First-principles data

## Ru(0001) covered by a quarter monolayer of hcp-hollow O in a (2×2) structure, band of the rock of CH3 bonded to Si (mixed with the antisymmetric Si-C stretch of CH3 bonded to Si; the 2nd highest in wavenumber of 3 such; 2 modes per cell) at the reacting site after the step SiMe3(NMe2) → SiMe3* + NMe2*, cell area 1.0 nm²
r²SCAN+rVV10 results
remark: not checked against measurements; the product may have lower forms
infrared intensity per cell for polarization perpendicular to the surface: 0.3 km/mol

## a single In adatom at a close-packed step of Ta(110)
r²SCAN+rVV10 results
remark: this method missed its lab check on metal adatoms; the slab's magnetism may be an artefact
step-foot adsorption energy, E_ads = E(slab+atom) − E(slab) − E(atom): -3.942 eV